DFT results

## CrSnNbO6 [R3, No. 146]
DFT-r2SCAN results
largest spin moment on one atom: 1.140 μB

## AgCu3Ni2Sn2 [Pmm2, No. 25], +1.5% uniaxial strain along [100]
DFT-PBEsol results
volume: 14.1 Å³ per atom

## BaPbHf2O6 [Cm]
MACE-MPA-0+D3(BJ) (machine-learned potential) results
lowest optical phonon at the zone centre (negative if imaginary): -26.87 cm⁻¹

## LaLiOS [P4/nmm, No. 129]
DFT-PBEsol results
volume: 17.0 Å³ per atom

## Hf2P [P-62m, No. 189], -3% biaxial strain in the (0001) plane
DFT-r2SCAN results
lattice constant a: 6.844 Å
lattice constant c: 3.790 Å
density: 12.57 g/cm³
mean distance to the nearest neighbour: 2.652 Å
shortest distance from P to its first shell of neighbours: 2.563 Å
longest distance from P to its first shell of neighbours: 2.807 Å

## AuCuO [Cmme, No. 67], at 3 GPa
DFT (LDA) results
remark: doubtful
lattice constant a: 5.981 Å
lattice constant b: 6.937 Å
lattice constant c: 4.045 Å
longest distance from O to its first shell of neighbours: 2.012 Å
change in volume: -2.414 %

## Mg2Hg3Zn3S8 [P3m1, No. 156], -1% biaxial strain in the (0001) plane
DFT-PBE results
calculated smallest direct gap: 0.396 eV

## ordered Si0.5Ge2.5N4 [Pm, No. 6], +3% biaxial strain in the (001) plane
HSE06@PBE results
calculated smallest direct gap: 3.625 eV